{"compound": "Ga3Al3As5Sb", "space_group": "Cm, monoclinic", "method": "mBJ", "harmonic mean of the directional hole effective masses [m_0]": 0.247}
{"compound": "CaInAs", "space_group": "P63/mmc, hexagonal", "method": "DFT-PBEsol", "ρ_calc [g/cm3]": 5.159, "average nearest-neighbor distance ⟨dNN⟩ [Å]": 3.046, "unit-cell edge length a [Å]": 5.007, "c [Å]": 6.813, "avg. NN distance at the In site (3 neighbors) [Å]": 2.891}
{"compound": "CsPbI2Br", "space_group": "P4/mmm", "system": "at 1 GPa", "method": "HSE06@PBE", "computed energy band gap [eV]": 1.4}
{"compound": "HfSn2N4", "space_group": "Pm", "system": "on the lattice of GeSn2N4", "method": "DFT-PBE", "average nearest-neighbor distance ⟨dNN⟩ [Å]": 2.022, "avg. NN distance at the Hf site (4 neighbors) [Å]": 2.022}